Simulation summary

At the DFT-PBEsol level, Mg₄Pt₂H (211) [I-42m] shows a surface formation energy of 1.19 J m-2.
According to DFT-r2SCAN, KInSb4 [Pnma] (temperature: 300) has a lattice thermal conductivity along [001] at 300 K obtained by solving the BTE with r2SCAN force constants of 0.52 W m⁻¹ K⁻¹.